Computed values

reaction Ru(cymene)(chd)* → Ru(cyclo[C(C(CH3)2)CHCHC(CH3)CHCH])(chd)* + H* on Ru(0001) precovered with 7.5 O per nm², 1.59 nm² cell, chd: 1,3-cyclohexadiene, cymene: p-cymene by rev-vdW-DF2 (remark: this method missed its lab check on clean surfaces' barriers; it binds differently on the clean surface) → transition-state destabilization relative to the clean surface, both energies referenced to the gas (positive = less stable) 1.01 eV